{"compound": "rhombohedral RhCo", "space_group": "R-3m", "method": "vdW-DF2", "electronic density of states near the Fermi level (within about 0.2 eV) [states/eV per atom]": 1.482, "Fermi velocity averaged over the Fermi surface [10⁵ m/s]": 3.569, "spin polarisation near the Fermi level [%]": -32.68, "maximum spin magnetic moment on a single atom [Bohr magnetons]": 1.806}